Computed values

Formula; Symmetry; System; Functional; Remark; Substitutional energy [eV]
Li2GaAlO4; C2/m; Si at the Ga position, on 1 of 4 sublattice sites; GGA-PBE; doubtful: it includes the strain energy of another functional's geometry; 0.78
WSSe; P3m1; Cl at the Se position (site 2 of 4), on 1 of 12 sublattice sites; DFT-LDA; doubtful: it includes the strain energy of another functional's geometry; 0.59
RbCl; R-3m; S at the Cl position, 1-in-16 doping, with +1% equibiaxial strain parallel to (111); PET-OMat-S (machine-learned potential); -; 3.25
Ga2NP; P-4m2; C at the N position, on 1 of 8 sublattice sites; DFT-LDA; -; 2.42
tetragonal ZrO2; -; Nb at the Zr position, on 1 of 8 sublattice sites; DFT-LDA; -; 3.41
HfNi5; F-43m; Pd substituting for Ni (16-fold site), 1 in 20; PET-OMat-S (machine-learned potential); -; -0.63
TaNbAl6; C2/m; Ga substituting for Al (next to 8 Al, 2 Nb and 2 Ta), 1 in 18; PET-OMAD-S (machine-learned potential); -; 0.01
Ti2PtPdSi2; Pmn2_1; As at the Si position (next to 1 Pd, 3 Pt and 5 Ti), on 1 of 8 sublattice sites; r2SCAN meta-GGA; doubtful: it includes the strain energy of another functional's geometry; 0.59
Y3Sc2Al2N7; R3m; C at the N position (site 2 of 7), on 1 of 21 sublattice sites; SevenNet-l3i5 (machine-learned potential); -; 2.79
Ga4TeSe3; P3m1; I at the Se position (site 1 of 3), 1-in-12 doping, with +2.4% equibiaxial strain parallel to (0001); PBE+D3(BJ); doubtful; 0.90
ScIn2GaO6; R3; Pb at the Ga position, on 1 of 4 sublattice sites; revPBE; doubtful: it includes the strain energy of another functional's geometry; 3.10
SrMn2O4; C2/c; Ni substituting for Mn (site 1 of 2), 1 in 8; GGA-PBE; -; 2.30
SnGe6C; P3m1; In at the Sn position, on 1 of 4 sublattice sites; GGA-PBEsol; -; -0.07
MoSiC2; P-4m2; Sb at the Mo position, on 1 of 8 sublattice sites; DFT-LDA; doubtful: it includes the strain energy of another functional's geometry; 0.99
Cs2S3; Cc; P at the S position (4-fold site), on 1 of 18 sublattice sites; GGA-PBEsol; -; 0.20
B2AsSb; R3m; Sn at the Sb position, on 1 of 7 sublattice sites; revPBE+D3(BJ); -; 0.77